Compound & System & Method & Remark & Result \\
\hline
scission of the Si-N bond of Si(NH$_2$)$_3$-NH$_2$ (a Si3N4 model cluster) by OH⁻ in aqueous solution & 4 further explicit waters, etchant at 1 mol/L, associative path & DLPNO-CCSD(T)/CBS//B3LYP-D4 plus ωB97M-V/SMD solvation & this method missed its lab check; the change with temperature is unreliable; ωB97M-V's Si-N barriers are far below those from measured etch rates & log10 of the Eyring rate constant per bond (s⁻¹) at 80 °C and 1 M etchant 1.7 \\
HF-mediated Sn–O bond scission in the SnO$_2$ model cluster Sn(OH)$_3$-OSn(OH)$_3$ in water & 6 further explicit waters, etchant at 1 mol/L, a path on which the metal first binds the new group & PBE0-D3(BJ)/SMD//B3LYP-D4 & this method missed its lab check; the change with temperature is unreliable; the vibrations don't confirm a saddle; the metal has fewer neighbors than in many solids, so may react far more easily than its film; the metal may hold too few waters; ωB97M-V's barriers on metals are below measured ones; forms with a further bridge, which can be much lower, were left out & log10 of the Eyring rate constant per bond (s⁻¹) at 80 °C and 1 M etchant 5.6 \\
HF-mediated Zr–O bond scission in the ZrO$_2$ model cluster Zr(OH)$_3$-OZr(OH)$_3$ in water & 1 further explicit water, etchant at 1 mol/L, a path on which the metal first binds the new group & ωB97M-V/C-PCM//B3LYP-D4 & this method missed its lab check; the change with temperature is unreliable; rough, as its top isn't a saddle; the metal has fewer neighbors than in many solids, so may react far more easily than its film; the metal may hold too few waters; ωB97M-V's barriers on metals are below measured ones; forms with a further bridge, which can be much lower, were left out & log10 of the Eyring rate constant per bond (s⁻¹) at 80 °C and 1 M etchant 3.2 \\
splitting of the germanium model compound Ge(GeH$_3$)$_2$F-GeH$_3$ at the Ge-Ge bond by the OH⁻ anion in water & 3 further explicit waters, etchant at 1 mol/L, associative path & PBE0-D3(BJ)/SMD//B3LYP-D4 & this method missed its lab check; the change with temperature is unreliable; ωB97M-V's barriers for Ge and SiGe are far above those from measured etch rates & log10 of the Eyring rate constant per bond (s⁻¹) at 80 °C and 1 M etchant -0.9 \\
NH$_3$-promoted hydrolytic Si-H bond rupture in the Si(GeH$_3$)$_3$-H cluster of SiGe in water & 3 further explicit waters, etchant at 1 mol/L, associative path & r2SCAN-D4/SMD//B3LYP-D4 & this method missed its lab check; the change with temperature is unreliable & log10 of the Eyring rate constant per bond (s⁻¹) at 80 °C and 1 M etchant -2.0 \\
H$_3$PO$_4$-mediated Ga–N bond scission in the GaN model cluster Ga(NH$_2$)$_2$(NH$_3$)-NHGa(NH$_2$)$_2$(NH$_3$) in water & 3 further explicit waters, etchant at 1 mol/L, a path on which the metal first binds the new group & ωB97M-V/C-PCM//B3LYP-D4 & this method missed its lab check; the change with temperature is unreliable; the metal has fewer neighbors than in many solids, so may react far more easily than its film; the metal may hold too few waters; ωB97M-V's barriers on metals are below measured ones; forms with a further bridge, which can be much lower, were left out & log10 of the Eyring rate constant per bond (s⁻¹) at 80 °C and 1 M etchant 7.1; log10 of the Eyring rate constant per bond (s⁻¹) at 160 °C and 1 M etchant 8.3 \\
H$_3$PO$_4$-mediated Zr–O bond scission in the ZrO$_2$ model cluster Zr(OH)$_3$-OZr(OH)$_3$ in water & no further explicit waters, etchant at 1 mol/L, a path on which the metal first binds the new group & r2SCAN-D4/SMD//B3LYP-D4 & this method missed its lab check; the change with temperature is unreliable; the metal has fewer neighbors than in many solids, so may react far more easily than its film; the metal may hold too few waters; ωB97M-V's barriers on metals are below measured ones; forms with a further bridge, which can be much lower, were left out & log10 of the Eyring rate constant per bond (s⁻¹) at 80 °C and 1 M etchant 4.6; log10 of the Eyring rate constant per bond (s⁻¹) at 160 °C and 1 M etchant 6.1 \\
In-P bond-breaking step in wet etching of InP (modeled by the In(OH)$_2$(H$_2$O)-PH$_2$ cluster) by liquid water & 6 further explicit waters, in pure water, hydrolysis & PBE0-D3(BJ)/SMD//B3LYP-D4 & this method missed its lab check; the change with temperature is unreliable; the metal has fewer neighbors than in many solids, so may react far more easily than its film; the metal may hold too few waters; ωB97M-V's barriers on metals are below measured ones & log10 of the Eyring rate constant per bond (s⁻¹) in pure water at 80 °C 1.2; log10 of the Eyring rate constant per bond (s⁻¹) in pure water at 160 °C 3.0 \\
the aqueous cleavage of the Ge-Ge bond of Ge(GeH3)(OH)2-GeH3 (a cluster model of germanium) by F⁻ & 1 further explicit water, etchant at 1 mol/L, associative path & r2SCAN-D4/SMD//B3LYP-D4 & this method missed its lab check; the change with temperature is unreliable; with so few waters the barrier may be far off; ωB97M-V's barriers for Ge and SiGe are far above those from measured etch rates & log10 of the Eyring rate constant per bond (s⁻¹) at 80 °C and 1 M etchant 2.5 \\
the aqueous cleavage of the Si-Si bond of Si(SiH3)(OH)2-SiH3 (a cluster model of silicon) by water & no further explicit waters, etchant at 1 mol/L, direct path with no adduct & DLPNO-CCSD(T)/CBS//B3LYP-D4 plus ωB97M-V/SMD solvation & this method missed its lab check; the change with temperature is unreliable & log10 of the Eyring rate constant per bond (s⁻¹) in pure water at 80 °C -9.8; log10 of the Eyring rate constant per bond (s⁻¹) in pure water at 160 °C -6.5 \\
the aqueous cleavage of the In-O bond of In(OH)2(H2O)-OIn(OH)2(H2O) (a cluster model of In2O3) by H3PO4 & 3 further explicit waters, etchant at 1 mol/L, a path on which the metal first binds the new group & r2SCAN-D4/SMD//B3LYP-D4 & this method missed its lab check; the change with temperature is unreliable; the metal has fewer neighbors than in many solids, so may react far more easily than its film; the metal may hold too few waters; ωB97M-V's barriers on metals are below measured ones; forms with a further bridge, which can be much lower, were left out & log10 of the Eyring rate constant per bond (s⁻¹) at 80 °C and 1 M etchant 6.2; log10 of the Eyring rate constant per bond (s⁻¹) at 160 °C and 1 M etchant 7.5 \\
the aqueous cleavage of the Ti-N bond of TiF3-NHTi(OH)3 (a cluster model of the oxidised surface of a nitride of Ti) by water & 3 further explicit waters, in pure water, hydrolysis & r2SCAN-D4/SMD//B3LYP-D4 & this method missed its lab check; the change with temperature is unreliable; the metal has fewer neighbors than in many solids, so may react far more easily than its film; the metal may hold too few waters; ωB97M-V's barriers on metals are below measured ones; forms with a further bridge, which can be much lower, were left out & log10 of the Eyring rate constant per bond (s⁻¹) in pure water at 80 °C 8.5; log10 of the Eyring rate constant per bond (s⁻¹) in pure water at 160 °C 9.5 \\
Ta–O bond cleavage in TaO(OH)$_2$-OTaO(OH)$_2$ (a cluster model of Ta$_2$O$_5$) by HF$_2$⁻ in aqueous solution & 4 further explicit waters, etchant at 1 mol/L, a path on which the metal first binds the new group & r2SCAN-D4/SMD//B3LYP-D4 & this method missed its lab check; the change with temperature is unreliable; the metal has fewer neighbors than in many solids, so may react far more easily than its film; the metal may hold too few waters; ωB97M-V's barriers on metals are below measured ones; forms with a further bridge, which can be much lower, were left out & log10 of the Eyring rate constant per bond (s⁻¹) at 80 °C and 1 M etchant 4.9 \\
HCl-mediated Al–N bond scission in the AlN model cluster Al(NH$_2$)$_2$(NH$_3$)-NHAl(NH$_2$)$_2$(NH$_3$) in water & 3 further explicit waters, etchant at 1 mol/L, its parts already together, direct path with no adduct & PBE0-D3(BJ)/SMD//B3LYP-D4 & this method missed its lab check; the change with temperature is unreliable; the metal has fewer neighbors than in many solids, so may react far more easily than its film; the metal may hold too few waters; ωB97M-V's barriers on metals are below measured ones; forms with a further bridge, which can be much lower, were left out & log10(k$_{Eyring}$/s⁻¹) per bond at 80 °C with 1 mol/L pre-associated etchant -2.9 \\
hafnium silicate model compound SiF$_3$-OHf(OH)$_3$ undergoing Si–O cleavage by H$_3$PO$_4$ in aqueous medium & 3 further explicit waters, etchant at 1 mol/L, associative path & r2SCAN-D4/SMD//B3LYP-D4 & this method missed its lab check; the change with temperature is unreliable; the metal has fewer neighbors than in many solids, so may react far more easily than its film; the metal may hold too few waters; forms with a further bridge, which can be much lower, were left out & log10 of the Eyring rate constant per bond (s⁻¹) at 80 °C and 1 M etchant 4.4; log10 of the Eyring rate constant per bond (s⁻¹) at 160 °C and 1 M etchant 6.1 \\
oxidation of the In–P bond in the InP cluster model In(OH)$_2$(H$_2$O)-PH$_2$ by H$_2$O$_2$ in aqueous solution & 1 further explicit water, etchant at 1 mol/L, multistep oxidation & PBE0-D3(BJ)/SMD//B3LYP-D4 & this method missed its lab check; the change with temperature is unreliable; the metal has fewer neighbors than in many solids, so may react far more easily than its film; the metal may hold too few waters; ωB97M-V's barriers on metals are below measured ones & log10 of the Eyring rate constant per bond (s⁻¹) at 80 °C and 1 M etchant -3.1 \\
reaction in which ClO⁻ in water oxidizes the silicon–silicon bond of the Si model cluster SiHF$_2$-SiH$_3$ & 3 further explicit waters, etchant at 1 mol/L, multistep oxidation & LC-ωPBE-D3(BJ)/SMD//B3LYP-D4 & this method missed its lab check; the change with temperature is unreliable; another path, with a much lower barrier, may be taken instead; a deeper minimum may come first, from which it would be higher; rough, as its top isn't a saddle; only the oxidant's O transfer was searched, and its Cl transfer may be much faster & log10 of the Eyring rate constant per bond (s⁻¹) at 80 °C and 1 M etchant 5.6 \\
HF-mediated Ga–N bond scission in the GaN model cluster Ga(NH$_2$)$_2$(NH$_3$)-NHGa(NH$_2$)$_2$(NH$_3$) in water & 3 further explicit waters, etchant at 1 mol/L, a path on which the metal first binds the new group & ωB97M-V/C-PCM//B3LYP-D4 & this method missed its lab check; the change with temperature is unreliable; the metal has fewer neighbors than in many solids, so may react far more easily than its film; the metal may hold too few waters; ωB97M-V's barriers on metals are below measured ones; forms with a further bridge, which can be much lower, were left out & log10 of the Eyring rate constant per bond (s⁻¹) at 80 °C and 1 M etchant 3.3 \\
scission of the Si-N bond of SiF$_3$-N(SiH$_3$)$_2$ (a Si3N4 model cluster) by HF$_2$⁻ in aqueous solution & 4 further explicit waters, etchant at 1 mol/L, associative path & PBE0-D3(BJ)/SMD//B3LYP-D4 & this method missed its lab check; the change with temperature is unreliable; ωB97M-V's Si-N barriers are far below those from measured etch rates & log10 of the Eyring rate constant per bond (s⁻¹) at 80 °C and 1 M etchant 6.8 \\
the aqueous cleavage of the Cd-S bond of Cd(OH)(H2O)2-SH (a cluster model of CdS) by OH⁻ & 3 further explicit waters, etchant at 1 mol/L, hydrolysis & LC-ωPBE-D3(BJ)/SMD//B3LYP-D4 & this method missed its lab check; the change with temperature is unreliable; the metal has fewer neighbors than in many solids, so may react far more easily than its film; the metal may hold too few waters; ωB97M-V's barriers on metals are below measured ones & log10 of the Eyring rate constant per bond (s⁻¹) at 80 °C and 1 M etchant 3.5 \\
oxidation of the Ge–Si bond in Ge(OSiH$_3$)$_2$(SiH$_3$)-SiH$_3$ (a cluster model of native-oxide-covered SiGe) by aqueous H$_2$O$_2$ & 3 further explicit waters, etchant at 1 mol/L, multistep oxidation & PBE0-D3(BJ)/SMD//B3LYP-D4 & this method missed its lab check; the change with temperature is unreliable; ωB97M-V's barriers for Ge and SiGe are far above those from measured etch rates & log10 of the Eyring rate constant per bond (s⁻¹) at 80 °C and 1 M etchant -1.8 \\
aqueous F⁻ attack on cluster-modeled low-k organosilicate (Si(CH$_3$)(OH)$_2$-OSiH$_3$) with Si-O bond rupture & 4 further explicit waters, etchant at 1 mol/L, associative path & ωB97M-V/C-PCM//B3LYP-D4 & this method missed its lab check; the change with temperature is unreliable & log10 of the Eyring rate constant per bond (s⁻¹) at 80 °C and 1 M etchant 2.6 \\
scission of the Si-N bond of SiF$_3$-N(SiH$_3$)$_2$ (a Si3N4 model cluster) by OH⁻ in aqueous solution & 1 further explicit water, etchant at 1 mol/L, associative path & ωB97M-V/C-PCM//B3LYP-D4 & this method missed its lab check; the change with temperature is unreliable; with so few waters the barrier may be far off; ωB97M-V's Si-N barriers are far below those from measured etch rates & log10 of the Eyring rate constant per bond (s⁻¹) at 80 °C and 1 M etchant -1.8 \\
the aqueous cleavage of the Ge-Ge bond of GeH3-GeH3 (a cluster model of germanium) by acid hydrolysis with H3O⁺ & 3 further explicit waters, etchant at 1 mol/L, direct path with no adduct & PBE0-D3(BJ)/SMD//B3LYP-D4 & this method missed its lab check; the change with temperature is unreliable; ωB97M-V's barriers for Ge and SiGe are far above those from measured etch rates & log10 of the Eyring rate constant per bond (s⁻¹) at 80 °C and 1 M etchant -16.3; log10 of the Eyring rate constant per bond (s⁻¹) at 160 °C and 1 M etchant -12.4 \\